[RPBE on rescaled r²SCAN geometries] IrSi (Pnma, #62), bound Ar–vacancy pair, with the vacancy on the Ir site, (remark: not checked against measurements; the small cell strains the interstitial, raising its energy): log₁₀(N_vac/N_host) for a trapped Ar fraction of 0.5 at T = 100 °C = -27.5, log₁₀(N_vac/N_host) for a trapped Ar fraction of 0.5 at T = 400 °C = -15.3, log₁₀(N_vac/N_host) for a trapped Ar fraction of 0.5 at T = 800 °C = -9.7
[r²SCAN+rVV10 on rescaled r²SCAN geometries] Ir (Fm-3m), Ar trapped at a vacancy (remark: not checked against measurements; the small cell strains the interstitial, raising its energy): log₁₀(N_vac/N_host) for a trapped Ar fraction of 0.5 at T = 100 °C = -122.9, log₁₀(N_vac/N_host) for a trapped Ar fraction of 0.5 at T = 400 °C = -68.4, log₁₀(N_vac/N_host) for a trapped Ar fraction of 0.5 at T = 800 °C = -43.2
[DFT (r2SCAN)] Ti2AlC (P63/mmc, #194), bound Ar–vacancy pair, with the vacancy on the Ti site, (remark: not checked against measurements; the lone vacancy reconstructs, with one Al atom moved from its own site to a site of Ti): log₁₀(N_vac/N_host) for a trapped Ar fraction of 0.5 at T = 100 °C = -52.7, log₁₀(N_vac/N_host) for a trapped Ar fraction of 0.5 at T = 400 °C = -29.7, log₁₀(N_vac/N_host) for a trapped Ar fraction of 0.5 at T = 800 °C = -19.0